First-principles data

Compound  Symmetry  Case  Functional  Remark  Result
Mg₆Se₅S  C2/m  Br dopant on a Se site (BrSe), 4g site at (0, 0.33, 0), under growth conditions most favorable to the defect  r2SCAN with HSE06 band edges  further charges may be stable  formation energy with Fermi level at valence band top (charge +1) -1.98 eV; formation energy with Fermi level at valence band top (charge 0) 0.78 eV
hafnon (HfSiO₄)  -  Si–Y complex (SiHf–YHf)  PBE0  the host may rearrange around Si_Hf–Y_Hf(+1); the host may rearrange around Si_Hf(+2)  binding energy (positive if they attract) (Si_Hf(+2) + Y_Hf(-1) → Si_Hf–Y_Hf(+1)) 0.85 eV
Ba2Nb2O7  Cmc21  F on O's site, site 4a at 0 0.3 0.21  r2SCAN with HSE06 band edges  -  unpaired electrons (charge +1) 0.00; unpaired electrons (charge 0) 1
RbDyS₂  R-3m  native S interstitial (Sᵢ), in the growth limit that most favours this defect  r2SCAN+rVV10 with HSE06 band edges  further charges may be stable  formation energy with Fermi level at valence band top (charge +2) 0.64 eV; formation energy with Fermi level at valence band top (charge +1) 1.09 eV; formation energy with Fermi level at valence band top (charge 0) 1.53 eV; formation energy with Fermi level at valence band top (charge -2) 7.57 eV
monoclinic Ga₂O₃  -  Li–H complex (Li_Ga–Hᵢ)  PBE0  the host may rearrange around Li_Ga–H_i(+2)  binding energy (positive if they attract) (Li_Ga(+1) + H_i(+1) → Li_Ga–H_i(+2)) 0.41 eV
Ca₆RhPd  C2/m  -  r2SCAN+rVV10  -  exfoliation energy 53.4 meV/Å²; exfoliation energy 307 meV/atom; layer states at Fermi level 0.61 per eV per atom; layer work function 2.59 eV; layer thickness between outermost nuclei 3.66 Å
Ga₄AlSb₅  R3m  Si dopant on an Al site (SiAl), in the growth limit that most favours this defect  r2SCAN+rVV10 with HSE06 band edges  -  formation energy with Fermi level in mid gap 0.76 eV
KCu₄AsS₄  P2₁  Ba dopant on a K site (BaK)  r2SCAN with HSE06 band edges  further charges may be stable  transition level above valence band (+1/-1) 1.69 eV; transition level below conduction band (+1/-1) 0.55 eV
K₂(OH)Br  P2₁/m  missing K atom (VK), atomic position 2e: 0.2, 0.25, 0.38  r2SCAN with HSE06 band edges  further charges may be stable  emission width at 300 K (electron capture at charge 0) 0.62 eV
Sc₃AsP₂  P-3m1  (0001) surface plane, top layer half a plane of As, then Sc  r2SCAN meta-GGA  -  work function 5.50 eV
In3VO6  R-3  -  r2SCAN+U  -  net magnetic moment 0.20 μB/atom
Sr₂Sc₂(B₂O₅)(BO₃)₂  P-1  Sr antisite on the Sc site (SrSc)  r2SCAN with HSE06 band edges  further charges may be stable  zero phonon line (electron capture at charge 0) 4.90 eV; relaxation energy (electron capture at charge 0) 1.27 eV; mean phonon energy (electron capture at charge 0) 92 meV; classical barrier to nonradiative capture (electron capture at charge 0) 2.59 eV; emission peak if radiative (electron capture at charge 0) 3.63 eV; emission width at 300 K (electron capture at charge 0) 0.83 eV